Calculated properties

Cu$_7$Si in Fm$\bar{3}$m, -0.5% uniaxial strain along [110]
functional: GFN1-xTB (tight binding)
atomic volume: 13.9 Å³/atom

TaTiMo10 in C2/m
functional: HSE03
atomic volume: 15.6 Å³/atom

AlB2As3 in Cm
functional: PET-OMat-S (machine-learned potential)
atomic volume: 17.0 Å³/atom

Sc$_2$Pt$_2$Zn in C2/m
functional: r2SCAN meta-GGA
atomic volume: 18.0 Å³/atom

AgBi$_3$Se$_6$ in P$\bar{1}$
functional: MACE-MPA-0 (machine-learned potential)
atomic volume: 28.5 Å³/atom

LaAuGa$_6$ in P4/mmm
functional: optB88-vdW
atomic volume: 20.3 Å³/atom

NiAgTe in F$\bar{4}$3m
functional: r2SCAN+rVV10
atomic volume: 18.6 Å³/atom

Nb$_8$Ag in I4/mmm, +1% biaxial strain in the (001) plane
functional: HSE06 hybrid DFT
atomic volume: 18.0 Å³/atom

Sn2SeS in I41/amd
functional: GGA-PBEsol
atomic volume: 25.0 Å³/atom

Ca$_2$Sn$_3$O$_8$ in C2/m, -2% uniaxial strain along [010]
functional: optB88-vdW
atomic volume: 14.3 Å³/atom

Bi$_2$S$_2$Te in C2/m, +1.5% uniaxial strain along [100]
functional: HSE06+D3(BJ)
atomic volume: 27.3 Å³/atom

Ba2Pt3 in P-3m1
functional: DFT-LDA
atomic volume: 32.0 Å³/atom